Calculated properties

According to r2SCAN, the (100) spinel FeRh₂S₄ surface (terminated by 2 S over 2 Rh, from the bulk band edges) has a CBM depth below vacuum of 5.4 eV.
According to r2SCAN+rVV10, the (10-1) surface of C10H12FeN6O2PdS4 (P-1) (ending in N (out of CHN) over half a plane of H, half a plane of C, H, C, H (out of CHN), HS and O, from the bulk band edges) has a CBM depth below vacuum of 4.5 eV.
At the r2SCAN+rVV10 level, the (001) C₁₀H₈N₆Se₂Zn surface (Cmce) (terminated by Se over C, N (out of C₂N₃) and Zn, from the bulk band edges) shows a CBM depth below vacuum of 5.2 eV.
At the HSE06 level, the (100) As₂Se₂S surface (C2/m) (terminated by Se over As, from the bulk band edges) shows a CBM depth below vacuum of 4.4 eV.
According to HSE06, the (131) CsCu₂Br₃ surface (Cmcm) (terminated by Cu over Br, from the bulk band edges) has a CBM depth below vacuum of 2.6 eV.
According to HSE06, the (0001) surface of BaCe(CO3)2F (R-3m) (ending in half a plane of Ba over F, from the bulk band edges) has a CBM depth below vacuum of -1.0 eV.
At the r2SCAN level, the (010) Sr₃Al₄O₉ surface (P1̄) (terminated by O over Al, from the bulk band edges) shows a CBM depth below vacuum of 2.1 eV.
At the r2SCAN level, the (100) thiospinel CoRh₂S₄ surface (terminated by 2 S over 2 Rh, from the bulk band edges) shows a CBM depth below vacuum of 5.3 eV.